tetragonal VSiAs (space group I4/mmm) was studied in r2SCAN (remark: the magnetic order is undecided), where its magnetization M equals 0.0 μ_B/atom.
rhombohedral SrSn2N2 (strontium tin nitride) (space group R3m) was studied in r2SCAN, where its magnetization M equals 0.0 μ_B/atom.
Within PBE, hexagonal NaBaHg2Sn2 intermetallic (space group P-6m2) is found to have a magnetization M of 0.0 μ_B/atom.
cubic Zn3WN4 (zinc tungsten nitride) (space group P-43m) was studied in LDA, where its magnetization M equals 0.0 μ_B/atom.
Within LDA, tetragonal ZrTi2Tc2 intermetallic (space group I4/mmm) is found to have a magnetization M of 0.0 μ_B/atom.
orthorhombic Na2TlInBr4 (sodium thallium indium bromide) (space group Amm2) was studied in r2SCAN+rVV10, where its magnetization M equals 0.0 μ_B/atom.
Within r2SCAN+rVV10, BaSrNBr (space group R-3m) is found to have a magnetization M of 0.0 μ_B/atom.
Within r2SCAN, monoclinic KLiMg3O4 (potassium lithium magnesium oxide) (space group Cm) is found to have a magnetization M of 0.0 μ_B/atom.
tetragonal ThRhAu intermetallic (space group P4/nmm) was studied in PBE, where its magnetization M equals 0.0 μ_B/atom.
hexagonal KLiSe (potassium lithium selenide) (space group P63/mmc) was studied in r2SCAN+rVV10, where its magnetization M equals 0.0 μ_B/atom.
Within r2SCAN+rVV10, orthorhombic NaBaSb (sodium barium antimonide) (space group Pnma) is found to have a magnetization M of 0.0 μ_B/atom.
tetragonal ThBiAs (thorium bismuth arsenide) (space group P4/nmm) was studied in r2SCAN, where its magnetization M equals 0.0 μ_B/atom.
Within r2SCAN+rVV10, orthorhombic La3SnSb (lanthanum tin antimonide) (space group Cmmm) is found to have a magnetization M of 0.0 μ_B/atom.
Within HSE06, La3GaO6 (space group Cmc21) is found to have a magnetization M of 0.0 μ_B/atom.
Within r2SCAN, Cs2(NO3)Cl (space group Cm) is found to have a magnetization M of 0.0 μ_B/atom.
Bi2TeCl (space group R-3m) was studied in r2SCAN+rVV10, where its magnetization M equals 0.0 μ_B/atom.